| compound | symmetry | functional | result |
|---|---|---|---|
| MgPd12Ag3 | #123 | r²SCAN | formation enthalpy -0.1 eV atom⁻¹ |
| Rh2Cu3Zn3 | #47 | r²SCAN | ρλ along the worst axis 14.9 ×10⁻¹⁶ Ω m² |
| V2RhGa | #139 | r²SCAN | Vzz at the Rh nucleus 2.47 ×10²¹ V/m²; (Vxx − Vyy)/Vzz at the Rh site 0.00; Vzz at the Ga nucleus 1.35 ×10²¹ V/m²; (Vxx − Vyy)/Vzz at the Ga site 0.00; Ga NQCC (absolute value) 5.60 MHz; maximum gallium nuclear quadrupole resonance (NQR) frequency 2.80 MHz |
| Ca6Si2O | Fm-3m | r²SCAN | valence-band separation Ev1 − Ev2 0.00 eV |
| RhF4 (rhodium(IV) fluoride) | #43 | r²SCAN | mean Bader charge on rhodium atoms 2.02 e; mean Bader charge on fluorine atoms -0.50 e |
| Y5HfSb6 | #12 | r2SCAN+rVV10 | Y 4d partial density of states at the Fermi level per eV per Y atom 0.28; Hf 5d partial density of states at the Fermi level per eV per Hf atom 0.51; Sb 5s partial density of states at the Fermi level per eV per Sb atom 0.002; Sb 5p partial density of states at the Fermi level per eV per Sb atom 0.078 |
| LuMo6S8 | R-3 | r²SCAN | CIE 1976 lightness 74; redness (a*) 0.00; b* 7; chroma C* 7 |
| ScPd2Al | P63/mmc | r²SCAN | R(450 nm) 45 %; R(550 nm) 34 %; R(633 nm) 49 %; R(650 nm) 53 % |